First-principles data

Calculations on the transition state for diffusion of H into the Rh(111) surface (the most weakly bound atom of an adsorbed layer of 14.2 H atoms/nm² (8 per cell), with the others left on the surface, between its most stable site on the surface and that up to 2.15 Å deep) with rev-vdW-DF2 yield a vibrational frequency of H in the fixed host (lower of two modes across the path) of 1651 cm⁻¹ and a vibrational frequency of H in the fixed host (higher of two modes across the path) of 1653 cm⁻¹.